Compound	Symmetry	Case	Functional	Remark	Result
indium(III) phosphide	F-43m	Sc_In at the (111) CTB, twinned by rotation, not reflection, net charge 0	PBEsol on rescaled r2SCAN geometries (VASP)	not checked against measurements	E_seg at the site nearest the fault plane, negative for binding -0.036 eV
amorphous InGaZnO4 (cooled at 3 K/ps)	-	Ga atom (bonded to 5 O; to 4 O without the defect; 3.51 Å from the defect) at interstitial H (charge -1; as a hydroxyl; nearest metals Zn at 2.3 Å, Zn at 2.6 Å, Zn at 2.6 Å, In at 2.7 Å and Zn at 2.9 Å)	r²SCAN	not checked against measurements; a learned potential made the glass; metals trap two of the electrons, and in HSE06 such forms are almost never as stable as charge +1; includes a lasting rearrangement of the glass; without the cell's charged background, about 0.2 eV higher per unit of positive charge; with the core hole its sign may differ	Ga 1s binding energy shift in the initial-state approximation, relative to the Ga mean in the pristine film 0.18 eV; initial-state chemical shift of the Ga 1s XPS binding energy from the same atom's defect-free value 0.21 eV